DFT results

| Crystal | Case | Functional | Remark | Result |
|---|---|---|---|---|
| freestanding (100)-oriented tetragonal ZrO2 (P42/nmc) thin film with a thickness of 5 cation layers | indexed on a 3.6 × 3.6 × 5.2 Å cell, bare | r2SCAN on r2SCAN+rVV10 geometries | not checked against measurements | surface energy per unit area (mean of both faces) 1.6 J/m²; energy above the bulk monoclinic (P21/c) polymorph 835.7 meV per cation; total energy of the corresponding bulk phase relative to the bulk m-phase (P21/c) 79.8 meV per cation; abs(E_vac(top face) − E_vac(bottom face)) 0.00 eV |
| substrate-free Hf0.5Zr0.5O2 film 6 cation layers thick, cut parallel to the (001) plane of the monoclinic P21/c crystal | Hf and Zr in alternate planes, with 3 H2O taken up on each face per 27 Å² cell | r2SCAN+rVV10 | this method missed its lab check | surface energy per unit area (mean of both faces, relative to the crystal and free H2O at 0 K) -0.5 J/m²; adsorption energy per H2O relative to the bare film (negative if favorable) -1.349 eV |
| free-standing (101)-oriented anatase TiO2 film (I41/amd, 3 cation layers thick) | bare | PBEsol in Quantum ESPRESSO on r2SCAN+rVV10 geometries | not checked against measurements | surface energy per unit area (mean of both faces) 0.6 J/m² |
| a free-standing (010) film of 6 cation layers cut from monoclinic (P21/c) HfO2 | with 1 H2O taken up on each face per 26 Å² cell | r2SCAN+rVV10 | this method missed its lab check | surface energy per unit area (mean of both faces, relative to the crystal and free H2O at 0 K) 0.8 J/m²; adsorption energy per H2O relative to the bare film (negative if favorable) -1.583 eV |